{"formula": "monoclinic HfO2", "sg": "P21/c", "case": "Li_Hf, charge -2, spin 1/2, about C1 symmetry, nucleus: O with 3 Hf at 2.03 to 2.16 Å, 2.8 Å from the atom with the most spin", "xc": "DFT-HSE06", "remark": "this charge is never the stable one", "smallest-magnitude principal value of the ¹⁷O hyperfine tensor [MHz]": -0.24, "intermediate-magnitude principal value of the ¹⁷O hyperfine tensor [MHz]": -0.59, "¹⁷O HFC principal value A_ii (greatest in magnitude) [MHz]": -19.9, "core-polarisation term of the isotropic ¹⁷O HFCC [MHz]": 5.32}
{"formula": "α-quartz SiO2", "sg": "P3221", "case": "C on O's site next to C on Si's site, charge +1, spin 1/2, about C1 symmetry, nucleus: O with 1 C at 1.33 Å and 1 Si at 1.67 Å, 1.33 Å from the atom with the most spin", "xc": "DFT-HSE06", "smallest-magnitude principal value of the ¹⁷O hyperfine tensor [MHz]": 10.1, "intermediate-magnitude principal value of the ¹⁷O hyperfine tensor [MHz]": 12.3, "¹⁷O HFC principal value A_ii (greatest in magnitude) [MHz]": -79.5, "core-polarisation term of the isotropic ¹⁷O HFCC [MHz]": 23.8}
{"formula": "InGaZnO4", "sg": "P2/m", "case": "Sn on Ga's site next to a vacancy of Zn, Ga and Zn ordered in rows, charge 0, spin 1/2, about C1 symmetry, nucleus: O with 1 Zn at 2.01 Å and 3 In at 2.14 to 2.18 Å, 2.72 Å from the atom with the most spin", "xc": "DFT-HSE06", "remark": "this charge is never the stable one", "smallest-magnitude principal value of the ¹⁷O hyperfine tensor [MHz]": 6.89, "intermediate-magnitude principal value of the ¹⁷O hyperfine tensor [MHz]": 7.07, "¹⁷O HFC principal value A_ii (greatest in magnitude) [MHz]": -26.8, "core-polarisation term of the isotropic ¹⁷O HFCC [MHz]": 9.47}
{"formula": "α-Al2O3", "sg": "R-3c", "case": "interstitial N, charge +2, spin 1/2, about C1 symmetry, nucleus: O with 1 N at 1.37 Å and 3 Al at 1.97 to 2.15 Å, 1.37 Å from the atom with the most spin", "xc": "DFT-HSE06", "remark": "a lower, rearranged state exists", "smallest-magnitude principal value of the ¹⁷O hyperfine tensor [MHz]": 3.14, "intermediate-magnitude principal value of the ¹⁷O hyperfine tensor [MHz]": 6.40, "¹⁷O HFC principal value A_ii (greatest in magnitude) [MHz]": -42.2, "core-polarisation term of the isotropic ¹⁷O HFCC [MHz]": 9.73}